r2SCAN predicts that Cu segregated at the Σ5 (210)[001] symmetric tilt grain boundary in bcc Mo (area per solute atom of 0.89 nm²) (remark: not checked against measurements) has a FS segregation energy with the solute in its most stable site on either fracture surface, substitutional site in bulk Mo as zero (negative = bound) of -1.76 eV.

r2SCAN with a full core hole gives an O atom (neighbours Zn at 1.89 Å (which has 4 O), Zn at 1.98 Å (5 O), In at 2.13 Å (6 O), In at 2.22 Å (4 O); 3.19 Å from the defect) at an O vacancy (charge 0; the missing O was bonded to 2 In and 2 Zn; nearest metals Zn at 1.5 Å, In at 1.9 Å, In at 2.4 Å, Zn at 2.6 Å and Zn at 3.0 Å) in amorphous In-Zn oxide (In:Zn = 1:3) (1 eV broadening, energy scale calibrated to ZnO's measured peak) (remark: not checked against measurements; a learned potential made the glass; it may ionize in a larger cell; includes a lasting rearrangement of the glass) an O K-edge σ_abs at peak 1 of 2 of 0.98 Mb and an O K-edge XAS intensity at the top of peak 2 of 2 (as a cross section) of 0.39 Mb.

ωB97M-V//ωB97X-D3(BJ) predicts that the gas-phase reaction e + CrO2F2 → CrOF2 + O⁺ + 2e (remark: not checked against measurements; unsure, as CCSD(T) disagrees; the double hybrid and the other functionals disagree) has a 0 K thermochemical limit for the reaction of 17.22 eV.

r2SCAN gives a Ga atom (with a share of the trapped electrons; neighbours O at 1.82, 1.88 and 1.91 Å; nearest metal Zn at 2.57 Å; 1.77 Å from the defect) at an O vacancy (charge 0; the missing O was bonded to 2 Ga and 2 Zn; nearest metals Zn at 1.7 Å, Ga at 1.8 Å, Ga at 1.8 Å, Zn at 2.6 Å and Zn at 3.1 Å) in a-Ga-Zn-O (cation ratio Ga:Zn = 1:1) (remark: a learned potential made the glass) a defect-induced increase in the s-electron population of the atom's sphere of 0.06.

r2SCAN + dilute-defect thermodynamics with r2SCAN vibrations gives molybdenum antisite on the aluminum site paired with aluminum interstitial in rhombohedral Al5 Mo1 (R-3c, no. 167) (most stable of the geometries considered) (remark: not checked against measurements) a log10 of the equilibrium defect concentration per lattice site at 400 °C in the stoichiometric crystal of -43.6, a base-10 logarithm of the equilibrium number of defects per lattice site at 400 °C in off-stoichiometric material with 0.2 at.% excess aluminum of -47.4 and a base-10 logarithm of the equilibrium number of defects per lattice site at 400 °C in off-stoichiometric material with 0.2 at.% excess molybdenum of -32.4.

r2SCAN-D4/SMD//B3LYP-D4 with 12 explicit outer waters gives the aqueous equilibrium [Ru(H2O)6]³⁺ + C6H4O2²⁻ ⇌ [Ru(C6H4O2)(H2O)4]⁺ + 2 H2O (ligand, in any protonation state: catecholate) (remark: the same calculation in ωB97M-V/SMD missed its lab check; the method's mean absolute error on like measurements is 1.9 log units) a log10 of the stability constant at 25 °C of 23.2.

ωB97M-V//ωB97X-D3(BJ) gives gaseous Co(CNMe) (name: (methyl isocyanide)cobalt) (remark: not checked against measurements; spin-contaminated; a ground state's spin is unsure) an adiabatic electron affinity of 0.32 eV.

HSE06 gives a Ti_{Si} center in 4H-SiC (P63mc, no. 186) (4H polytype, charge -1, spin 1/2, on the quasi-cubic site of Si, about C1 symmetry, nucleus: Si with 4 C at 1.84 to 1.90 Å, 3.18 Å from the atom with the most spin, the lower in isotropic coupling's size of 2 such) (remark: not fully relaxed; sensitive to the k-mesh) an atomic spin population (Voronoi partitioning) of 0.010 electrons, a local s-channel spin population (PAW-sphere projection) of 0.003 electrons, an integrated p spin density inside the atomic PAW sphere of 0.002 electrons and a N_d↑ − N_d↓ in the atom's PAW sphere of 0.001 electrons.